When RuCuAl2 [Cmme] (+4.5% shear strain between [010] and [001]) is calculated with MACE-MPA-0 (machine-learned potential), the strain energy E_s is 7.638 meV/atom and the shearing stress (τ) is 4.026 GPa.
We ran PBE+D3 on mohite (dicopper tin trisulfide) (ε_biax = -0.8% in the (100) plane) and found that its strain energy E_s is 1.121 meV/atom and its mean in-plane stress (negative in compression) is -1.132 GPa.
When a 2D form of cadmium(II) chloride (uniaxial strain of +1% in the sheet plane, transverse to the shortest primitive vector) is calculated with DFT-LDA, the strain energy E_s is 0.360 meV/atom and the in-plane uniaxial stress (+ tensile, − compressive) is 0.280 N/m.
When GaTlSeTe [P3m1, #156] (-3.6% (0001) biaxial strain, out-of-plane dimension fixed) is calculated with PBE+D3(BJ), the strain energy E_s is 18.08 meV/atom and the mean in-plane stress (negative in compression) is -2.942 GPa.
We ran PET-OMAD-S (machine-learned potential) on 2H-indium(III) arsenide (ε_biax = -4.5% in the (0001) plane) and found that its strain energy E_s is 42.25 meV/atom and its mean in-plane stress (negative in compression) is -5.633 GPa.
We ran r2SCAN meta-GGA on AlIn5P4As2 [P3m1, #156] (ε_biax = -1% in the (0001) plane) and found that its strain energy E_s is 2.364 meV/atom and its mean in-plane stress (negative in compression) is -1.497 GPa.
We ran EAM (force field) on the Ti-Ta-W-Mo compound TiTaWMo [Cmm2, #35] (ε_biax = +1.6% in the (010) plane) and found that its strain energy E_s is 9.153 meV/atom and its mean in-plane stress (negative in compression) is 5.343 GPa.
When NbZrO4 [P-4m2] (-1% biaxial strain in the (110) plane) is calculated with MACE-MPA-0 (machine-learned potential), the strain energy E_s is 2.693 meV/atom and the mean in-plane stress (negative in compression) is -3.907 GPa.
We ran SevenNet-0 (machine-learned potential) on TiTaO4 (titanium tantalum oxide) [Cmmm, #65] (ε_biax = -0.5% in the (100) plane) and found that its strain energy E_s is 0.778 meV/atom and its mean in-plane stress (negative in compression) is -2.191 GPa.
When WNbTa4CN5 [Pm, #6] (ε_[010] = +2.25%, uniaxial) is calculated with SevenNet-0 (machine-learned potential), the strain energy E_s is 5.765 meV/atom and the uniaxial stress (+ tensile, − compressive) is 6.996 GPa.
We ran r²SCAN+rVV10 on Co7PtGe7Si [Cm, #8] (-3% (010) biaxial strain, out-of-plane dimension fixed) and found that its strain energy E_s is 34.59 meV/atom and its mean in-plane stress (negative in compression) is -15.08 GPa.
We ran PET-OMat-S (machine-learned potential) on Zr3Si3N8 [R3] (+1.2% biaxial strain in the (0001) plane) and found that its strain energy E_s is 2.514 meV/atom and its mean in-plane stress (negative in compression) is 2.713 GPa.
We ran DFT (PBE) on Hg3MgS3Se [Pm, #6] (+2% (001) biaxial strain, out-of-plane dimension fixed) and found that its strain energy E_s is 6.836 meV/atom and its mean in-plane stress (negative in compression) is 1.996 GPa.
When rock-salt barium selenide (+2.4% (001) biaxial strain, out-of-plane dimension fixed) is calculated with MACE-MPA-0 (machine-learned potential), the strain energy E_s is 12.40 meV/atom and the mean in-plane stress (negative in compression) is 2.056 GPa.
We ran MACE-MPA-0 (machine-learned potential) on NbMo3C2N2 [P3m1] (+1.6% uniaxial strain along [11-20]) and found that its strain energy E_s is 3.392 meV/atom and its uniaxial stress (+ tensile, − compressive) is 6.423 GPa.
We ran LAK on ordered AlP0.25As0.75 [Pmm2, #25] (ε_biax = +3% in the (001) plane) and found that its strain energy E_s is 15.84 meV/atom and its mean in-plane stress (negative in compression) is 3.594 GPa.
When a sheet of Sb2Te3 (-1% biaxial strain in its plane) is calculated with PBE+D4, the strain energy E_s is 1.650 meV/atom and the average in-plane stress σ_2D (+ tensile, − compressive) is -0.834 N/m.
When BaPbZr2O6 [Pmm2] (+1.5% biaxial strain in the (010) plane) is calculated with DFT (PBE), the strain energy E_s is 4.557 meV/atom and the mean in-plane stress (negative in compression) is 3.217 GPa.
We ran DFT (PBE) on Sn3SeTe2 [I4/mmm, #139] (sheared by +1.8% between the [001] and [100] axes) and found that its strain energy E_s is 0.547 meV/atom and its shearing stress (τ) is 0.310 GPa.
When wurtzite gallium antimonide (ε_[11-20] = -1%, uniaxial) is calculated with PW91, the strain energy E_s is 0.674 meV/atom and the uniaxial stress (+ tensile, − compressive) is -0.745 GPa.
We ran MACE-MPA-0 (machine-learned potential) on the Rh-Co compound RhCo3 [Cmmm, #65] (ε_biax = +0.8% in the (010) plane) and found that its strain energy E_s is 1.335 meV/atom and its mean in-plane stress (negative in compression) is 2.176 GPa.
When ordered Ge0.2Si0.8 [R3m, #160] (ε_biax = +2% in the (10-10) plane) is calculated with DFT (PBEsol), the strain energy E_s is 9.522 meV/atom and the mean in-plane stress (negative in compression) is 3.671 GPa.
We ran SevenNet-0 (machine-learned potential) on hexagonal diamond (carbon) (ε_biax = +1.6% in the (0001) plane) and found that its strain energy E_s is 9.094 meV/atom and its mean in-plane stress (negative in compression) is 15.54 GPa.
We ran DFT-LDA on K5CuSb2 [R-3m] (+2.4% biaxial strain in the (0001) plane) and found that its strain energy E_s is 6.133 meV/atom and its mean in-plane stress (negative in compression) is 1.185 GPa.